Task: estimate the r2SCAN+rVV10 result for a 5-atom W cluster on bare CoSi2(111), ending in a Si-Co-Si trilayer (lowest form found, unreacted with the surface) (remark: this method missed its lab check; rests on an intact structure that is metastable against reacting with the surface).
Answer: energy gain per atom on clustering of isolated adatoms (positive if clustering is favorable) -0.84 eV, binding energy of one atom to the rest of the adsorbed cluster, relative to an isolated adatom (positive if bound) -1.28 eV, formation energy per metal atom (reference: bulk metal) 1.46 eV, average binding energy per atom of the supported cluster, free-atom reference (positive = bound) 6.89 eV and fragmentation energy, N → 3 + 2 atoms, both fragments adsorbed 0.96 eV

Q: What does r2SCAN+rVV10 give for an adsorbed Bi 4-mer on O-modified Ru(0001) (2×2 adlayer, θ = 1/4, hcp threefold sites) (most favorable adsorption geometry found, cluster unreacted with the surface) (remark: this method missed its lab check; a larger cell may hold a lower, longer shape; the slab's magnetism may be an artefact)?
A: The energy gain per atom on clustering of isolated adatoms (positive if clustering is favorable) is -0.19 eV, the binding energy of one atom to the rest of the adsorbed cluster, relative to an isolated adatom (positive if bound) is -0.67 eV, the average binding energy per atom of the supported cluster, free-atom reference (positive = bound) is 3.53 eV and the fragmentation energy, N → 2 + 2 atoms, both fragments adsorbed is -0.29 eV.

Q: What does RPBE give for a 2-atom Pt cluster on Pt(111) (lowest form found, unreacted with the surface) (remark: the same calculation in r2SCAN+rVV10 missed its lab check)?
A: The energy gain per atom on clustering of isolated adatoms (positive if clustering is favorable) is 0.12 eV, the binding energy of one atom to the rest of the adsorbed cluster, relative to an isolated adatom (positive if bound) is 0.24 eV, the formation energy per metal atom (reference: bulk metal) is 0.84 eV and the average binding energy per atom of the supported cluster, free-atom reference (positive = bound) is 3.99 eV.

Task: estimate the GGA-PBEsol result for a 5-atom Ta cluster on bare α-Al2O3(0001) (lowest form found, unreacted with the surface) (remark: the same calculation in r2SCAN+rVV10 missed its lab check).
Answer: energy gain per atom on clustering of isolated adatoms (positive if clustering is favorable) 2.45 eV, binding energy of one atom to the rest of the adsorbed cluster, relative to an isolated adatom (positive if bound) 3.37 eV, formation energy per metal atom (reference: bulk metal) 2.42 eV, average binding energy per atom of the supported cluster, free-atom reference (positive = bound) 6.51 eV and fragmentation energy, N → 3 + 2 atoms, both fragments adsorbed 4.39 eV

Q: What does GGA-PBEsol give for Ag_4 on bare Ge(100)-p(2×2) with tilted (buckled) dimers (most favorable adsorption geometry found, cluster unreacted with the surface) (remark: the same calculation in r2SCAN+rVV10 missed its lab check; may include a change of the surface itself)?
A: The energy gain per atom on clustering of isolated adatoms (positive if clustering is favorable) is 0.50 eV.

Q: What does RPBE give for W_6 adsorbed on F-for-N substituted TiN(111) (the next N layer fully replaced by F) (most favorable adsorption geometry found, cluster unreacted with the surface) (remark: the same calculation in r2SCAN+rVV10 missed its lab check; a larger cell may hold a lower, longer shape; rests on an intact structure that is metastable against reacting with the surface; the heaped form may be barely stable, or a saddle; an idealized termination)?
A: The energy gain per atom on clustering of isolated adatoms (positive if clustering is favorable) is 4.37 eV, the binding energy of one atom to the rest of the adsorbed cluster, relative to an isolated adatom (positive if bound) is 5.79 eV, the formation energy per metal atom (reference: bulk metal) is 3.26 eV, the average binding energy per atom of the supported cluster, free-atom reference (positive = bound) is 4.40 eV, the fragmentation energy, N → 4 + 2 atoms, both fragments adsorbed is 7.43 eV and the fragmentation energy, N → 3 + 3 atoms, both fragments adsorbed is 7.60 eV.

Q: What does GGA-PBEsol give for a 6-atom Ti cluster on α-cristobalite SiO2(101) with 4.9 single silanols per nm² (lowest form found, unreacted with the surface) (remark: the same calculation in r2SCAN+rVV10 missed its lab check; may include a change of the surface itself; rests on an intact structure that is metastable against reacting with the surface)?
A: The energy gain per atom on clustering of isolated adatoms (positive if clustering is favorable) is 2.46 eV, the binding energy of one atom to the rest of the adsorbed cluster, relative to an isolated adatom (positive if bound) is 2.68 eV, the formation energy per metal atom (reference: bulk metal) is 2.02 eV, the average binding energy per atom of the supported cluster, free-atom reference (positive = bound) is 3.80 eV, the fragmentation energy, N → 4 + 2 atoms, both fragments adsorbed is 2.42 eV and the fragmentation energy, N → 3 + 3 atoms, both fragments adsorbed is 3.86 eV.

Q: What does GGA-PBEsol give for cluster of 2 Au atoms on Ag(111) (most favorable adsorption geometry found, cluster unreacted with the surface) (remark: the same calculation in r2SCAN+rVV10 missed its lab check)?
A: The energy gain per atom on clustering of isolated adatoms (positive if clustering is favorable) is 0.08 eV, the binding energy of one atom to the rest of the adsorbed cluster, relative to an isolated adatom (positive if bound) is 0.16 eV, the formation energy per metal atom (reference: bulk metal) is 0.67 eV and the average binding energy per atom of the supported cluster, free-atom reference (positive = bound) is 3.07 eV.